Calculations on tetragonal CsKRb₂Mg₄Sb₄ (space group I4mm) with vdW-DF3-opt1 yield an energy of formation of -0.65 eV per atom.